1. CoCl<sub>3</sub> in No. 148, nanosheet, 2 layers: DFT-LDA (remark: doubtful) m<sub>e</sub>* 7.18 mₑ
2. CsRbBi2O5 in P1: AM05 (remark: doubtful) m<sub>e</sub>* 1.05 mₑ
3. Ti4Co3IrAs4 in P-43m: DFT (PBEsol) m<sub>e</sub>* 2.11 mₑ
4. Hf<sub>5</sub>S<sub>7</sub>Se<sub>3</sub> in No. 8, nanosheet, 1 layer: rVV10 (remark: doubtful) m<sub>e</sub>* 0.42 mₑ
5. Pb3Hg3SeTe5 in Cm: r2SCAN meta-GGA m<sub>e</sub>* 0.31 mₑ
6. PbCdBr2I2 in C2/m, sheet, 4 layers: HSE06+D3(BJ) m<sub>e</sub>* 0.35 mₑ
7. PoSbBr in No. 156, nanosheet, 1 layer: rVV10 m<sub>e</sub>* 0.13 mₑ
8. MgBe<sub>5</sub>NiO<sub>8</sub> in No. 71: r2SCAN meta-GGA m<sub>e</sub>* 0.90 mₑ
9. MoWOsTe<sub>4</sub> in No. 2: PBEsol+U m<sub>e</sub>* 0.77 mₑ
10. ZrPt2Se5Te in Cm, sheet, 1 layer: rVV10 m<sub>e</sub>* 0.46 mₑ
11. LiAl<sub>5</sub>S<sub>4</sub>Se<sub>4</sub> in No. 111: DFT (PBEsol) m<sub>e</sub>* 0.41 mₑ
12. ZnSiP<sub>2</sub> in No. 5: PBEsol+D3(BJ) m<sub>e</sub>* 0.35 mₑ [observed: ZnSiP2 (I-42d): electron mass = 0.4 m_e (single crystal)]